First-principles data

| Compound | Case | Method | Remark | Vibrational frequency of C in the fixed host (lowest of three modes) [cm⁻¹] | Vibrational frequency of C in the fixed host (middle of three modes) [cm⁻¹] | Vibrational frequency of C in the fixed host (highest of three modes) [cm⁻¹] |
|---|---|---|---|---|---|---|
| an extra C atom in amorphous Ti35Si22N43 | in one cell, at the most stable site, with nearby atoms Ti 2.04, Ti 2.11, Ti 2.11, Ti 2.12, Ti 2.15, Ti 2.18 Å away | r²SCAN | a most stable site has a host atom moved to another place, and a lower one may have been missed; a learned potential made the glass | 558 | 626 | 666 |
| an extra C atom in amorphous Ru37Ta37N26 | in one cell, at the most stable site, with nearby atoms Ru 2.08, Ta 2.08, Ru 2.10, Ru 2.11, Ta 2.24, Ta 2.28 Å away | r²SCAN | a learned potential made the glass | 487 | 595 | 658 |